Simulation summary

At the RPBE level, Pt/Cu(100) (single adatom, 3% biaxial tensile strain) (remark: not checked against measurements) shows a lowest hopping diffusion barrier of 0.981 eV and an exchange diffusion barrier with a surface atom of 0.455 eV.
According to GGA-PBEsol, a single Ti adatom on the Rh(110) surface (remark: the same calculation in r2SCAN+rVV10 missed its lab check on barriers; the adatom is metastable, as it's lower once it enters or rearranges the surface) has a lowest hopping diffusion barrier of 0.085 eV, an E_d (hopping, second easiest direction) of 1.246 eV and an exchange diffusion barrier with a surface atom of 0.344 eV.
According to r2SCAN+rVV10, isolated Ag(ads) on biaxially strained Ru(0001) (ε = −3%, compressive) (remark: not checked against measurements) has a lowest hopping diffusion barrier of 0.062 eV.
According to r2SCAN+rVV10 in VASP, a single Mo adatom on the Al_0.75Ag_0.25 top layer of Al(111) (remark: not checked against measurements; the adatom is metastable, as it's lower once it enters or rearranges the surface; functionals disagree on its spin; the added element's arrangement is assumed) has a lowest hopping diffusion barrier of 0.426 eV.
At the r2SCAN+rVV10 level, a single Hf adatom on the Ni(100) surface (remark: this method missed its lab check on barriers) shows a lowest hopping diffusion barrier of 0.632 eV and an exchange diffusion barrier with a surface atom of 1.076 eV.
According to RPBE, a single Pd adatom on the Mo(211) surface (remark: the same calculation in r2SCAN+rVV10 missed its lab check on barriers) has a lowest hopping diffusion barrier of 0.238 eV, an E_d (hopping, second easiest direction) of 1.023 eV and an exchange diffusion barrier with a surface atom of 1.561 eV.
At the GGA-PBEsol level, a single Pt adatom on W(110) under 1.5% of biaxial compression (remark: not checked against measurements) shows a lowest hopping diffusion barrier of 0.651 eV.
At the RPBE level, a single In adatom on TiN(111), with a full layer of O in the places of the next N (remark: the same calculation in r2SCAN+rVV10 missed its lab check on barriers; an idealized termination) shows a lowest hopping diffusion barrier of 0.024 eV.
According to GGA-PBEsol, a lone chlorine adatom on otherwise adsorbate-free β-Si3N4(0001) (remark: the same calculation in r2SCAN+rVV10 missed its lab check on barriers; the adatom is metastable, as it's lower once it enters or rearranges the surface; it may sink or react before it hops; the surface is metastable, as it has a lower form) has a lowest hopping diffusion barrier of 1.874 eV.
At the r2SCAN+rVV10 level, an adsorbed B monomer on clean NiSi(010) (Miller indices referred to the Pnma cell with shortest edge b) (remark: this method missed its lab check on barriers; a lower route may have been missed; it lies within the top layers, so is no ordinary adatom; probably depends on the cell's size; the thin slab distorts; the surface is metastable, as it has a lower form) shows a lowest hopping diffusion barrier of 0.919 eV.